Calculated properties

Q: What does derived from HSE06, and from the study of doping limits (r2SCAN+rVV10, against HSE06's band edges) give for tetragonal BCsGe₄Se₁₀ (I4̄, #82)?
A: The separation of the n-type and p-type Fermi-level pinning energies is 0.25 eV.

Q: What does derived from HSE06, and from the study of doping limits (r2SCAN, against HSE06's band edges) give for CuSc3SiS7 (P63)?
A: The separation of the n-type and p-type Fermi-level pinning energies is 0.91 eV.

Task: estimate the derived from HSE06, and from the study of doping limits (r2SCAN, against HSE06's band edges) result for trigonal CaF₂KNSr (P3m1, #156).
Answer: separation of the n-type and p-type Fermi-level pinning energies 0.70 eV

Task: estimate the derived from HSE06, and from the study of doping limits (r2SCAN+rVV10, against HSE06's band edges) result for BeAlPSe (P3m1).
Answer: separation of the n-type and p-type Fermi-level pinning energies 1.27 eV

Task: estimate the derived from HSE06, and from the study of doping limits (r2SCAN, against HSE06's band edges) result for monoclinic CdGe₂Li₄Se₆Te (Cc, #9).
Answer: separation of the n-type and p-type Fermi-level pinning energies 0.74 eV

Q: What does derived from HSE06, and from the study of doping limits (r2SCAN+rVV10, against HSE06's band edges) give for monoclinic arsenic selenide?
A: The separation of the n-type and p-type Fermi-level pinning energies is 1.84 eV.

Task: estimate the derived from HSE06, and from the study of doping limits (r2SCAN, against HSE06's band edges) result for monoclinic Ge₄KLiP₆Si₂ (Pm, #6).
Answer: separation of the n-type and p-type Fermi-level pinning energies 0.02 eV

Q: What does derived from HSE06, and from the study of doping limits (r2SCAN, against HSE06's band edges) give for rhombohedral ordered Hg₀.₅Cd₀.₅O (R3̄m, #166)?
A: The separation of the n-type and p-type Fermi-level pinning energies is 3.19 eV.

Task: estimate the derived from HSE06, and from the study of doping limits (r2SCAN, against HSE06's band edges) result for triclinic Al₂Ga₄Mg₃Te₁₂ (P1, #1).
Answer: separation of the n-type and p-type Fermi-level pinning energies 0.61 eV

Q: What does derived from HSE06, and from the study of doping limits (r2SCAN+rVV10, against HSE06's band edges) give for tetragonal AgGa₅Se₈ (P4̄, #81)?
A: The separation of the n-type and p-type Fermi-level pinning energies is 0.56 eV.

Q: What does derived from HSE06, and from the study of doping limits (r2SCAN, against HSE06's band edges) give for orthorhombic O₇Sn₂Zn₃ (Cmc2₁, #36)?
A: The separation of the n-type and p-type Fermi-level pinning energies is 1.90 eV.

Task: estimate the derived from HSE06+D3, and from the study of doping limits (r2SCAN+rVV10, against HSE06's band edges) result for rhombohedral Al₂GeSe₄ (R3̄m, #166).
Answer: separation of the n-type and p-type Fermi-level pinning energies -0.03 eV